Computed values

HSE06 run on C interstitial near SiO2 on polar-face 4H-SiC, 4.5 Å into amorphous SiO2 from interface 2 (C face, (000-1), of 4H-SiC), bonded to 1 O + 1 Si at charge +2 and to 1 O + 2 Si at charge -2 (remark: one site in one model) finished: total spin magnetisation in charge state +1 = 1 μB, C–O bond length, the shortest bond of the C atom, in charge state +1 = 1.165 angstrom, IAO atomic charge of C for the defect in charge state +1 = -0.04 e, maximum on-site spin moment from Hirshfeld partitioning, on O, charge state +1 = 0.39 μB
r2SCAN+rVV10 run on slab model of the monoclinic Hf0.5Zr0.5O2 (-111) surface (P21/c, free-standing, 5 cation layers), hafnium and zirconium occupying alternate planes, 3 NH3 added to each face of the 44 Å² cell (remark: not checked against measurements; sensitive to the arrangement of H) finished: mean d(cation–NH2) for NH2 bonded to 2 cations on the face with higher E_vac = 2.28 angstrom, average partial charge (Bader) on NH2 attached to 2 cations on the face where the vacuum level is higher = -0.64 e, avg. bond length of NH3 bound to 1 cation (higher-E_vac face) = 2.44 angstrom, atoms-in-molecules (AIM) charge averaged over NH3 species bonded to 1 cation on the face with the higher-lying vacuum level = 0.04 e, average bond length of 3-fold coordinated O at the surface with the higher vacuum level = 2.12 angstrom, average Bader charge of O bonded to 3 cations at the surface with the higher vacuum level = -1.32 e
HSE06 (partly with r2SCAN force constants) + T-matrix and Boltzmann transport run on 3C-SiC in No. 216, substitutional Mo on the C site (Mo_C), off-centre Mo configuration, q = +2, n_def = 1 × 10^20 cm^-3, phonon–electron scattering omitted (remark: the same calculation in r2SCAN missed its lab check on dopants that give free carriers; the defect's scattering is probably a little low; may not be converged in the phonon mesh; from a small supercell, whose images affect the defect strongly) finished: kL (T = 300 K, boundary scattering length 20 nm) = 26.6 W/(m K), kL (T = 300 K, boundary scattering length 100 nm) = 50.2 W/(m K), kL (T = 300 K, boundary scattering length 1000 nm) = 72.2 W/(m K)
harmonic transition-state theory on r2SCAN+rVV10//rev-vdW-DF2 run on the reaction Al(CH3)Cl2* → AlCl2* + CH3* on W(110) (remark: the same calculation in rev-vdW-DF2 missed its lab check on barriers; a pose with a barely broken bond is lower; no saddle, as the path falls straight to the products) finished: lg(k_rev/s⁻¹) at 300 °C, site-normalised, unit coverages = 8.7
PBEsol + Boltzmann transport run on β1-NiZn in P4/mmm (remark: the same calculation in r2SCAN missed its lab check) finished: ρph along the a axis at 373 K = 6.17 micro-ohm cm, phonon-limited electrical resistivity along c at 373 K = 3.04 micro-ohm cm, orientationally averaged phonon-limited resistivity at 373 K = 4.59 micro-ohm cm
HSE06 run on polar orthorhombic (Pca21) Hf0.5Zr0.5O2 with Ge on 6.25% of the cation sites and uncompensated vacancies on 1.56% of the O sites, stress-free, one quasi-random Hf15Zr15Ge2O63 cell (remark: not checked against measurements) finished: polycrystalline bulk modulus in the Hill approximation = 191 GPa, isotropic aggregate shear modulus, (GV + GR)/2 = 98 GPa
detailed balance with unit sticking on r2SCAN+rVV10//rev-vdW-DF2 run on CH3CHO adsorbed on the Al/Co-terminated CoAl(110) surface (remark: the same calculation in rev-vdW-DF2 missed its lab check on binding energies; the slab's lower magnetic state isn't used) finished: lg(k_des/s⁻¹) at T = 200 °C = -1.6, lg(k_des/s⁻¹) at T = 300 °C = 1.9, lg(k_des/s⁻¹) at T = 400 °C = 4.2
ωB97M-V//ωB97X-D3(BJ) run on gaseous Al(iPr)2, name: diisopropylaluminium finished: Al 3p character of the orbital vacated on vertical ionization = 44 %, Al 3s character of the orbital vacated on vertical ionization = 23 %, C 2p character of the orbital vacated on vertical ionization = 19 %, H 1s character of the orbital vacated on vertical ionization = 5 %, fraction of the vertically ionized orbital outside the occupied free-atom shells = 6 %, root-mean-square orbital radius r_rms of the electron removed by vertical ionization = 2.0 angstrom
PBE0-D3(BJ) run on the gas-phase reaction IrF3 → IrF2 + F (remark: not checked against measurements) finished: reaction enthalpy at 298 K = 301.8 kJ/mol, entropy change on reaction at a temperature of 298 K and a pressure of 1 bar = 110 J/(mol K)
ωB97M-V/SMD//B3LYP-D4 with no outer waters run on In(H2NSO3)(H2O)5²⁺ (aq), octahedral, singlet, ligand bound by 1 amide N; ligand, in any protonation state: sulfamate finished: IAO charge on In = 1.71 e, net charge on the H2NSO3 ligand from IAO population analysis = -0.60 e, average IAO charge per water ligand = 0.18 e, net atomic charge of the most positive H from IAO population analysis = 0.450 e
scalar-relativistic MP2 run on neutral K atom interacting with a neutral Pt atom in vacuum, lowest electronic state found, head-on collision, vs. center-of-mass energy (remark: not checked against measurements) finished: minimum approach distance at an energy of 300 eV = 0.850 angstrom, minimum approach distance at an energy of 1000 eV = 0.621 angstrom, minimum approach distance at an energy of 3000 eV = 0.4389 angstrom
r²SCAN run on ferroelectric orthorhombic HfO2, interstitial S atom (S_i), at the energy minimum of the migration path (remark: a rival form or path lies close; not checked against measurements) finished: relaxation volume of the defect with charge -2, electron chemical potential at the VBM = 19.1 Å3, trace of the relaxation volume tensor for q = -2, EF at the CBM = 15.5 Å3
PBEsol on r2SCAN+rVV10 geometries run on Zr-doped 180° (010) domain wall (Zr on the Hf site) in the polar orthorhombic Pca2_1 phase of Hf0.5Zr0.5O2, Pbca-like DW, reversed tetragonal mode, in-register polar layers, c-layered cations, q = 0, defect at nonpolar parent position (0, 0, 0), ADW = 53 Å² per defect (remark: not checked against measurements) finished: defect–domain-wall binding energy (positive = attractive) = 0.001 eV, absolute difference in defect energy between the two domains = 0.000 eV
r2SCAN+rVV10 run on β-Si3N4(0001) surface with OH and NH densities of 6.0 and 6.0 nm⁻², respectively, reaction O-H* + HfCl4 → O-HfCl3* + HCl at a full inhibitor layer of bis(dimethylamino)dimethylsilane (bound by SiMe2(NMe2)2 + H* → SiC4H12N* + C2H7N; 2.0 per nm²), 1.50 nm² surface unit cell (remark: the slab has a lower form) finished: H–Cl distance between the reacting atoms in the transition state = 1.34 angstrom, Hf–O distance between the reacting atoms in the transition state = 2.07 angstrom, O–H distance between the reacting atoms in the transition state = 1.65 angstrom, Hf–Cl distance between the reacting atoms in the transition state = 2.63 angstrom
RPBE-D3//r2SCAN+rVV10 run on octafluorocyclobutane adsorbed on α-quartz SiO2(0001) with 9.7 geminal silanols per nm², 0.70 intact molecules per nm² (remark: the same calculation in r2SCAN+rVV10 missed its lab check) finished: E_ads (negative for stable adsorption) = -0.19 eV
PBEsol run on hcp Ru(0001) / Ti-terminated Mn5Si3-type Ti5Si3(10-10) junction, bottom-to-top order, 17:3 surface-cell match, maximum strain 2.5%, 13° twist between close-packed rows of successive crystals (remark: the same calculation in r2SCAN missed its lab check; an idealized interface) finished: work of adhesion between the lower Ru and the upper Ti5Si3 = 5.00 J m⁻²
CCSD(T)//ωB97X-D3(BJ) run on the gas-phase dissociative electron attachment e⁻ + RhCl2(NH2) → RhCl(NH2)⁻ + Cl (remark: not checked against measurements; some of this molecule's thresholds have a large triples correction; a ground state's spin is unsure) finished: reaction threshold energy from thermochemistry at 0 K = 0.50 eV
RPBE//rev-vdW-DF2 run on Co(CO)3/CoSi2(111) (Si-terminated, Si precoverage 16.1 nm⁻²), 1.12 nm² surface supercell (remark: the same calculation in rev-vdW-DF2 missed its lab check on clean surfaces; an adsorbed state may be short-lived) finished: adsorption energy penalty vs. the clean surface (positive = weaker binding) = 0.69 eV
ωB97M(2)//ωB97M-V run on the gas-phase reaction InI3 + H2O → InI2(OH) + HI (remark: not checked against measurements; the saddle lies below the separated products; the barrier from the reactants' complex may be much higher) finished: enthalpy of activation at 298 K (one step, relative to separated reactants) = 81.5 kJ/mol
B3LYP-D4/C-PCM run on second transition state in the aqueous cleavage of the Si-C bond of SiF3-CH3 (a cluster model of a low-k organosilicate) by two HF, 3 further explicit waters, etchant at 1 mol/L, its parts already together, associative path; at this point: Si-F forms, Si-C breaks and H transfer finished: Si–C(leaving group) distance = 2.052 angstrom, unsigned wavenumber of the imaginary mode = 826 1/cm, d(Si–F) of the forming bond = 2.822 angstrom, ∠(incoming group···central atom–leaving group) = 61 degrees
transition-state theory on rev-vdW-DF2//r2SCAN+rVV10 run on bare ruthenium(0001), reaction Ru(EtCp)(dmpd) → C14H19Ru* + H* (by C-H scission; Ru(EtCp)(dmpd) = (2,4-dimethylpentadienyl)(ethylcyclopentadienyl)ruthenium) at a full inhibitor layer of butylphosphonic acid (bound by BuPO3H2 → PC4H10O3* + ½ H2; 5.7 per nm²), less one molecule per cell,, cell footprint 1.57 nm², gas pressure set to 10 Pa (remark: not checked against measurements; a higher saddle may lie on the way; an unconfirmed saddle; the reference layer relaxed to a lower form; with estimated vibrations) finished: Ea(from adsorbed state, 250 °C) in the Arrhenius rate law = 3.12 eV, log10 of the rate constant from the adsorbed state in s⁻¹ at 250 °C = -16.0, log10 of the reaction probability per surface collision at 250 °C = -31.2
r2SCAN+rVV10 run on a-Al2O3 (7.2 OH/nm²), reaction Mo(CO)6 → Mo(CO)5* + CO at a full inhibitor layer of (dimethylamino)dimethyl(octyl)silane (bound by SiMe2(nOct)(NMe2) + H* → SiC10H23* + C2H7N; 2.7 per nm²), less one molecule per cell,, 1.11 nm² surface unit cell (remark: an unconfirmed saddle; one patch of a glass that a learned potential made; the slab has a lower form) finished: transition-state Bader charge of the reacting O atom = -1.44 e, transition-state Bader charge of the reacting Mo atom = 1.49 e, transition-state Bader charge of the reacting C atom = 1.08 e
ωB97X-D3(BJ) run on gaseous SiHBr3, name: tribromosilane finished: Si Hirshfeld charge = 0.28 e, H Hirshfeld charge = -0.05 e, charge on each bromine atom by Hirshfeld partitioning = -0.08 e
r²SCAN run on amorphous 4:1:1 indium-gallium-zinc oxide, Ga atom (bonded to 4 O and 1 H; to 6 O without the defect; 1.74 Å from the defect) at an O vacancy holding one H (charge -1; as H on metal; the missing O was bonded to 2 In, 1 Ga and 1 Zn; nearest metals Zn at 1.8 Å, In at 1.8 Å, Zn at 2.5 Å, In at 2.7 Å and In at 3.5 Å) (remark: not checked against measurements; a learned potential made the glass; it may ionize in a larger cell; metals trap two of the electrons, and in HSE06 such forms are almost never as stable as charge +1; without the cell's charged background, about 0.2 eV higher per unit of positive charge; with the core hole its sign may differ) finished: Ga 1s binding energy shift in the initial-state approximation, relative to the Ga mean in the pristine film = -0.07 eV, initial-state Ga 1s core-level binding energy shift relative to the same atom in the defect-free structure = 0.07 eV
HSE06 on r2SCAN geometries run on amorphous InGaZnO4, Ga atom (bonded to 4 O; 3.91 Å from the defect) at an O vacancy holding one H (charge -1; as H on metal; the missing O was bonded to 2 Ga and 1 Zn; nearest metals Ga at 1.9 Å, Zn at 2.1 Å, Ga at 2.7 Å, Ga at 3.1 Å and Zn at 3.4 Å) (remark: such values missed their lab check; a learned potential made the glass; it may ionize in a larger cell; metals trap two of the electrons, and in HSE06 such forms are almost never as stable as charge +1) finished: quadrupole interaction constant C_Q of the ⁷¹Ga nucleus = -12.4 MHz
RPBE//rev-vdW-DF2 run on surface reaction CH3NC(ads) → CH3N(ads) + C(ads) on aluminum-terminated γ-TiAl(110) finished: activation energy from the adsorbed reactant = 0.90 eV
BEEF-vdW on rescaled rev-vdW-DF2 geometries run on substitutional Al at the Si site 3.0 Å below the Co/Si-terminated CoSi(100) surface (remark: the same calculation in rev-vdW-DF2 missed its lab check on pure metals) finished: energy of the impurity at this site relative to the same kind of site 4.4 Å deep (negative means more stable here) = 0.02 eV
LDA run on Ca-Si co-doped wurtzite GaN with 16.7% Ca and 16.7% Si on the cation sites, zero stress, one Ga32Ca8Si8N48 SQS supercell, best unconstrained minimum-energy path found for switching 48 f.u. (remark: not checked against measurements) finished: ΔEsw (switching barrier) = 85.1 meV per formula unit
RPBE//r2SCAN+rVV10 run on fluorinated (-111)-oriented slab of monoclinic ZrO2 with 18.0 × 10¹⁴ fluorine atoms per cm², reaction Zr* + F* + H(Me2amd)(g) → Zr(Me2amd)* + HF(g) (Me2amd = N,N'-dimethylacetamidinate) at a top Zr atom (originally bonded to already come out onto the surface, 6.4 Å from its site, and has 6 F), with surface reconstruction, 1.33 nm² surface cell (remark: not checked against measurements; includes a rearrangement of the surface; the surface has many rebuilt forms, and lower ones may exist; the surface is metastable, as it has a lower form) finished: reaction energy of the ligand's uptake = 1.15 eV
rev-vdW-DF2 run on cyclo[CH(O)CHCHCHCH]_ad + O_ad → cyclo[CCHCH(O)CHCH]_ad + OH_ad on the (321) surface of Mo (remark: this method missed its lab check) finished: reaction barrier referenced to the separately adsorbed reactants = 1.48 eV
r2SCAN+rVV10 run on SiO2 (amorphous, Si:OH = 6:1, model formula Si36O75H6), reaction Si-OH + NH3 → Si-NH2 + H2O of one molecule with one Si-OH bond, at the bond site of the lowest-energy saddle point identified (remark: barely checked against measurements; the glass is a bond-switching model; probably about 0.2 eV too low, to judge by coupled cluster on molecules) finished: ΔE‡ relative to the molecule's lowest minimum beside the bond = 1.17 eV
PBEsol ΔSCF on r2SCAN+rVV10 geometries run on clean (111) surface of aluminum, surface Al atom (bonded to 3 Al, and to 2 O of the adsorbate; 0.9 Å above the adsorbate-free surface's top heavy atom) beside the adsorbed product of the step MoO2Cl2 → MoOCl2* + O*, areal coverage of 0.91 per square nanometer (remark: its lab check passed, but had no case like this; the product may have lower forms) finished: Al 2p3/2 XPS peak position on a Fermi-referenced binding-energy scale calibrated with one measured line = 73.51 eV, XPS chemical shift of Al 2p3/2 from the substrate component = 0.86 eV